Computed values

## monoclinic Ag2Hg2O12Te3 (P21/c)
the study of doping limits (r²SCAN, against HSE06's band edges) results
CBM energy minus n-type Fermi-level pinning energy: -0.36 eV
p-type Fermi level limit above Ev: 1.09 eV

## tetragonal Al2SeSi (I-42d)
the study of doping limits (r²SCAN, against HSE06's band edges) results
CBM energy minus n-type Fermi-level pinning energy: -0.09 eV
p-type Fermi level limit above Ev: 0.62 eV
higher of the two doping limits, each measured into the gap from its band edge: 0.62 eV

## tetragonal Cu2GeMgTe4 (I-42m)
the study of doping limits (r²SCAN+rVV10, against HSE06's band edges) results
CBM energy minus n-type Fermi-level pinning energy: 0.48 eV
p-type Fermi level limit above Ev: -0.07 eV
minimum of the electron and hole doping limits: -0.07 eV

## monoclinic Cu2HgS2Se2Sn (C2)
the study of doping limits (r²SCAN+rVV10, against HSE06's band edges) results
CBM energy minus n-type Fermi-level pinning energy: 0.05 eV
p-type Fermi level limit above Ev: -0.01 eV

## Ruddlesden-Popper Ca3O7Ti2
the study of doping limits (r²SCAN, against HSE06's band edges) results
CBM energy minus n-type Fermi-level pinning energy: -0.84 eV
p-type Fermi level limit above Ev: 1.49 eV

## tetragonal GeLi2S4Sr (I-42m)
the study of doping limits (r²SCAN, against HSE06's band edges) results
CBM energy minus n-type Fermi-level pinning energy: 0.68 eV

## tetragonal copper beryllium gallium telluride CuBe2GaTe4 (I-42m)
the study of doping limits (r²SCAN+rVV10, against HSE06's band edges) results
CBM energy minus n-type Fermi-level pinning energy: 0.74 eV
p-type Fermi level limit above Ev: -0.02 eV
minimum of the electron and hole doping limits: -0.02 eV

## rhombohedral CaO3Sb (R3)
the study of doping limits (r²SCAN, against HSE06's band edges) results
CBM energy minus n-type Fermi-level pinning energy: 2.58 eV
p-type Fermi level limit above Ev: 1.94 eV